First-principles data

Compound	Space group	Theory	M_tot (excl. Tb 4f) [μB per formula unit]	μ0M excluding Tb 4f moments [T]
Na4CeTb3S8	R-3m	r2SCAN	1	0.031